Simulation summary

PmUSn₃ (space group Pmmn, #59) by r2SCAN → ΔE_f -0.54 eV atom⁻¹
MgZn3O4 (space group Pm-3m) by r2SCAN → elastic shear modulus 88 GPa, elastic modulus (E) 229 GPa
Nb3P4 (space group Cm) by r2SCAN+rVV10 → ΔE_f -0.97 eV atom⁻¹
copper metaborate (space group P1̄, #2) by r2SCAN+U → elastic shear modulus 79 GPa, elastic modulus (E) 204 GPa
Ti₂NbAl₂ (space group Pmn2₁, #31) by PBEsol → ρ_calc 4.99 g/cm³, electronic DOS g(E_F) 0.60 per eV per atom
Cu₆WO₆F₆ (space group R3̄, #148) by r2SCAN → computed band gap 1.33 eV
TaNb2Te5 (space group P63/mmc) by r2SCAN+rVV10 → ρ_calc 8.07 g/cm³, energy relative to competing phases 44 meV/atom, E_coh per atom 4.77 eV atom⁻¹, electronic DOS g(E_F) 0.54 per eV per atom
Li₄SnTe₄ (space group Cmcm, #63) by HSEsol → computed smallest direct band-gap energy E_g,dir 1.75 eV, ρ_calc 4.21 g/cm³, energy relative to competing phases 42 meV/atom
Na2Ba5Sr10Si32 (space group P1) by r2SCAN → ΔE_f -0.37 eV atom⁻¹
MnFe₂Pd (space group Immm, #71) by r2SCAN → ρ_calc 8.38 g/cm³, energy relative to competing phases 203 meV/atom, E_coh per atom 4.23 eV atom⁻¹, electronic DOS g(E_F) 0.40 per eV per atom
antimony phosphate (space group P4/nmm, #129) by r2SCAN+rVV10 → ΔE_f -1.93 eV atom⁻¹
DyYb (space group R3̄m, #166) by r2SCAN → ρ_calc 8.63 g/cm³, electronic DOS g(E_F) 1.626 per eV per atom
InNbRuS₅ (space group P1, #1) by r2SCAN+rVV10 → ρ_calc 5.01 g/cm³, energy relative to competing phases 117 meV/atom, E_coh per atom 4.78 eV atom⁻¹, electronic DOS g(E_F) 0.11 per eV per atom
Hf₂ZrO₆ (space group P4₂/mnm, #136) by a learned potential, at 300 K with vibrations, on a structure that the potential relaxed and DFT didn't → volume at 300 K from a machine-learned potential including vibrational effects 12.64 A^3/atom
TiWO₄ (space group P2₁/m, #11) by r2SCAN → elastic shear modulus 107 GPa, elastic modulus (E) 272 GPa
InTi₂RuO₅ (space group P2₁/m, #11) by r2SCAN+U → ΔE_f -2.48 eV atom⁻¹
V2NiCu (space group P2/m) by r2SCAN → ΔE_f -0.09 eV atom⁻¹
Ni7Fe10O24 (space group C2/m) by r2SCAN → ΔE_f -1.47 eV atom⁻¹
FeNiSi (space group Pnma, #62) by r2SCAN → ΔE_f -0.27 eV atom⁻¹
ScZr3B8 (space group P6/mmm) by r2SCAN → elastic shear modulus 236 GPa, elastic modulus (E) 529 GPa
ZrTcO₄ (space group I4̄m2, #119) by a test of r2SCAN's magnetic order (no splitting calculated) (remark: not an altermagnet) → average altermagnetic splitting ⟨ΔE⟩ from HSE06 0.000 eV
VPdCuP2 (space group Pnma) by r2SCAN+rVV10 (remark: the magnetic order is undecided) → net magnetic moment μ 0.00 Bohr magnetons per atom
Ti₃MoN₅ (space group P2₁/m, #11) by r2SCAN → ΔE_f -1.36 eV atom⁻¹
Sn₃O₅ (space group P2₁/c, #14) by r2SCAN+rVV10 → ρ_calc 6.60 g/cm³, energy relative to competing phases 13 meV/atom, E_coh per atom 4.90 eV atom⁻¹
VSb2 (space group Pnnm), no spin by r2SCAN → ΔE_f 0.07 eV atom⁻¹
Ga₂AlB₃ (space group P1̄, #2), spin-paired calculation by r2SCAN → average volume per atom 12.4 A^3/atom
CoPdCu₆ (space group Fm3̄m, #225) by r2SCAN → bulk modulus B 165 GPa
BeAl₂SnN₄ (space group Pmn2₁, #31) by r2SCAN+rVV10 → net magnetic moment μ 0.00 Bohr magnetons per atom
La2FeRhTe6 (space group Pmn21) by r2SCAN+rVV10 → ΔE_f -1.04 eV atom⁻¹
B₃NO₆ (space group P1, #1), start: HSE06 by derived from G0W0 from HSE06 → band gap increase from HSE06 to G0W0 3.02 eV
SrAgAl (space group C2/m, #12) by r2SCAN → ρ_calc 4.84 g/cm³, energy relative to competing phases 10 meV/atom, E_coh per atom 3.04 eV atom⁻¹, electronic DOS g(E_F) 0.53 per eV per atom
Ba₂Au (space group P4/nmm, #129) by r2SCAN → computed band gap 0.00 eV